At the r2SCAN molecular dynamics level, the recoil ejection of SiBr from the surface of Si(111), with one H on each top Si atom, then modified (H replaced by Br: 5.2 per nm²) (kick along the outward normal to the group SiBr as a whole, which has 3 Si-Si bonds to the surface and whose Si lies 2.23 Å below the highest atom, 1.15 nm² cell at 0 K, one trajectory after a recoil of 16.42 eV, the departing fragment being the kicked atoms with any ligands that hung on them, less any that have broken away) shows an elevation gain of the departing fragment at 9.63 fs of 0.52 Å, an elevation gain of the departing fragment at 19.78 fs of 1.03 Å, an elevation gain of the departing fragment at 30.3 fs of 1.53 Å, an elevation gain of the departing fragment at 41.35 fs of 2.00 Å, an elevation gain of the departing fragment at 54.94 fs of 2.55 Å and an elevation gain of the departing fragment at 67.28 fs of 3.02 Å.